r2SCAN + transition-state theory run on O vacancy in low-density a-InGaZnO4 (density 5.24 g/cm³), number of atoms: 168, sample index: 1 (remark: a learned potential made the glass; not checked against measurements; corrected for the glass's own relaxation) finished: log10 of the defect's diffusivity in cm²/s (charge +2, at 100 °C) = -18.8, log10 of the defect's diffusivity in cm²/s (charge +2, at 200 °C) = -15.2, log10 of the defect's diffusivity in cm²/s (charge +2, at 300 °C) = -13.0, log10 of the defect's diffusivity in cm²/s (charge +2, at 400 °C) = -11.5